DFT results

Within r2SCAN meta-GGA, the (101̄1) surface of LiMgIn [P6₃/mmc] is found to have a work function Φ of 3.40 eV. The (210) surface of Zr₅AlSn₂ [I4/mcm] was studied in GGA-PBEsol, where its work function Φ equals 3.99 eV. The (010) surface of Nb₅InC₂ [Immm] was studied in r2SCAN meta-GGA, where its work function Φ equals 3.55 eV. The (0001) surface of Y3Rh4Hg [R-3m] was studied in r2SCAN meta-GGA, where its work function Φ equals 4.16 eV. Within r2SCAN meta-GGA, the (101̄0) surface of Ta₂Fe₃Ga [P6₃/mmc] is found to have a work function Φ of 4.47 eV. The (210) surface of Hf₅Te₄ [I4/m] was studied in r2SCAN meta-GGA, where its work function Φ equals 3.41 eV. Within r2SCAN+rVV10, the (010) surface of Ba3Bi5 [Fdd2] is found to have a work function Φ of 3.18 eV. The (10-12) surface of SrAuAs [P63/mmc] was studied in r2SCAN meta-GGA, where its work function Φ equals 3.31 eV. Within r2SCAN meta-GGA, the (130) surface of Ti₃GaO [Cmcm] is found to have a work function Φ of 3.96 eV. Within r2SCAN meta-GGA, the (130) surface of NbOsB [Pbam] is found to have a work function Φ of 4.93 eV. Within r2SCAN meta-GGA, the (112̄2) surface of TiRu₆P₄ [P6̄m2] is found to have a work function Φ of 4.50 eV. The (001) surface of Ba₄Ta₂₅O₄₀ [P2/m] was studied in r2SCAN meta-GGA, where its work function Φ equals 4.21 eV.